In₃Te in Imma, orthorhombic by r2SCAN+rVV10 → Re(ε) at 633 nm -2.5, dielectric loss factor ε″ at 633 nm wavelength 31
C₆H₆BrN₅ in P2₁, monoclinic by HSE → computed direct gap E_g^dir 3.33 eV, computed band gap in the presence of spin-orbit coupling 3.19 eV
RbCeS₂Cl in P2₁/m, monoclinic by r2SCAN+rVV10 shifted to the HSE06 gap → refractive index at 10° from [001] at a wavelength of 589 nm 2.13, refractive index at 589 nm in a direction 18° from the a axis 2.34, RI at 589 nm (along b) 2.70
La2Au3Al4Si2 in Cmmm by r²SCAN → 400–700 nm absorption cross section per volume of a sphere in water in the small-particle limit 17 μm²/μm³, 700–1350 nm absorption cross section per volume of a sphere in water in the small-particle limit 6.3 μm²/μm³
SrCuSi₂ in Pnma, orthorhombic by r²SCAN → plasma frequency 3.10 eV, square root of the mean-square Fermi velocity 4.87 ×10⁵ m/s, product of resistivity and mean free path 26.1 ×10⁻¹⁶ Ω m², min. plasma freq. 2.04 eV, ω_p,max 4.38 eV, ρλ product along the best axis 13.6 ×10⁻¹⁶ Ω m²
BaCa₂Pt₉ in R-3m, rhombohedral by r²SCAN → ρλ product along the least favorable axis 45.8 ×10⁻¹⁶ Ω m²
PtSiAs in Pbca, orthorhombic by r²SCAN → average partial charge on platinum by Bader partitioning -1.11 e, average partial charge on silicon by Bader partitioning 1.32 e, average partial charge on arsenic by Bader partitioning -0.21 e
FeNiIr2 in I-4m2, 193Ir Mössbauer spectrum by r²SCAN → average Mössbauer isomer shift (IS) referenced to iridium metal 0.60 mm/s
Pd₈InGe₂ in C2/m, monoclinic by r²SCAN → reflectivity for light of wavelength 450 nm 50 %, reflectivity for light of wavelength 550 nm 55 %, reflectivity for light of wavelength 633 nm 60 %, reflectivity for light of wavelength 650 nm 61 %
Ca₂ScNi₃As₄ in P-4m2, tetragonal by r²SCAN → Sc 3d orbital occupancy per atom 2.0, occupied Sc 3d band center relative to the Fermi level -2.26 eV, Ni 3d orbital occupancy per atom 8.9, occupied Ni 3d band center relative to the Fermi level -1.90 eV, As 4s orbital occupancy per atom 1.7, occupied As 4s band center relative to the Fermi level -11.50 eV
BaMnO₂Se in Cmcm, orthorhombic by r²SCAN → principal component of the electric field gradient at the selenium site 42.9 ×10²¹ V/m², asymmetry parameter of the electric field gradient at Se 0.02
C17H9Cl2NO3Pb in P-1 by r2SCAN+rVV10 → E_f -0.24 eV per atom
Pd₂AuSe₃ in P-3m1, trigonal by r²SCAN → Pd 4d orbital occupancy per atom 8.9, occupied Pd 4d band center relative to the Fermi level -3.14 eV, Au 5d orbital occupancy per atom 9.7, occupied Au 5d band center relative to the Fermi level -3.33 eV, Se 4p orbital occupancy per atom 4.3, occupied Se 4p band center relative to the Fermi level -3.20 eV
La₃ScTe₄ in Cmmm, orthorhombic by r2SCAN+rVV10 → C44 9.9 GPa, C55 70.1 GPa, C66 8.6 GPa
NaSbBr₄ in C2/c, monoclinic by r2SCAN+rVV10 → Sb 5s orbital occupancy per atom 1.9, centroid of the occupied Sb 5s PDOS (E_VBM = 0) -7.45 eV, Sb 5p orbital occupancy per atom 2.2, Br 4p orbital occupancy per atom 5.4, centroid of the occupied Br 4p PDOS (E_VBM = 0) -1.88 eV
Cs2InSn2Br7 in I4/mmm, 119Sn Mössbauer spectrum by r2SCAN+rVV10 → isomeric shift of Sn referred to CaSnO₃ or SnO₂ 4.06 mm/s, quadrupole splitting (QS) at the Sn site 0.05 mm/s, principal component of the electric field gradient at the tin site -0.61 ×10²¹ V/m², asymmetry parameter of the electric field gradient at Sn 0.00
PrNiGe in Pnma by r²SCAN → E_f -0.69 eV per atom
Ca₈Fe₃N₈ in C2/m, monoclinic by r²SCAN → C46 3.0 GPa
SrCa₂Zn₂In₂ in R-3m, rhombohedral by r²SCAN → C11 84.7 GPa, C12 18.5 GPa, C13 18.6 GPa, C33 43.1 GPa, C44 24.3 GPa, C14 1.8 GPa
BaSeS₂ in P-42₁m, tetragonal by r2SCAN+rVV10 → average Bader volume per Ba atom 25.2 Å³, average Bader volume per Se atom 24.0 Å³, average Bader volume per S atom 26.2 Å³
La₂Pd₄GeAs₃ in P-4m2, tetragonal by r²SCAN → K_0 117 GPa
Ra₂OBrF in P3m1, trigonal by r2SCAN+SOC → spin splitting ΔE_VB 310 meV, conduction band spin-splitting energy 0.00 meV, conduction band spin splitting parameter α_c 0.05 eV Å
ZnNiCrO(PO₄)₂ in Pnma, orthorhombic by r2SCAN+U → hull distance 53 meV atom⁻¹, density ρ 4.03 g/cm³
SrGa2P2 in R-3m by r²SCAN → in-plane (ab) electron effective mass 0.26 mₑ, effective electron mass in the c direction 1.4 mₑ
IrGaGe in F-43m, cubic by r²SCAN → average partial charge on iridium by Bader partitioning -1.22 e, average partial charge on gallium by Bader partitioning 0.74 e, average partial charge on germanium by Bader partitioning 0.49 e
Sc₄Co in I4₁/amd, tetragonal by r²SCAN → E_f -0.06 eV per atom
Cs₃K₂ScF₉ in P-3m1, trigonal by r²SCAN → orbital-resolved DOS at E_F for Sc 3d (eV⁻¹ per Sc atom) 0.001, orbital-resolved DOS at E_F for F 2p (eV⁻¹ per F atom) 0.71
TaMoPt6 in Pmm2 by r²SCAN → Ta 5d orbital occupancy per atom 3.8, occupied Ta 5d band center relative to the Fermi level -3.76 eV, Mo 4d orbital occupancy per atom 5.1, occupied Mo 4d band center relative to the Fermi level -3.28 eV, Pt 5d orbital occupancy per atom 8.9, occupied Pt 5d band center relative to the Fermi level -3.93 eV
Au₅In₂Ge in P1, triclinic by r²SCAN → electronic density of states N(E_F) with SO coupling 0.31 per eV per atom
NaGdCr2O8 in I-4m2 by r2SCAN shifted to the HSE06 gap → photon energy hν at the 1 per micron onset of direct absorption 3.71 eV, computed optical absorption onset relative to E_g 0.20 eV, photon energy hν at the 10 per micron onset of direct absorption 4.14 eV, direct absorption coefficient at 589 nm 0.00 per μm, ideal solar cell efficiency for a 0.5 μm thick absorber with direct absorption only 0.5 %
CrAu₁₄Sb in Amm2, orthorhombic by r²SCAN → Cr 3d orbital occupancy per atom 5.0, occupied Cr 3d band center relative to the Fermi level -1.55 eV, Au 5d orbital occupancy per atom 9.8, occupied Au 5d band center relative to the Fermi level -4.34 eV, Sb 5s orbital occupancy per atom 1.8, occupied Sb 5s band center relative to the Fermi level -9.64 eV
SrHgUBr₆ in P-31c, trigonal by r2SCAN+rVV10 → U spin moment magnitude (with SOC) 1.82 μB, total m_s (with SOC) 1.88 μB per formula unit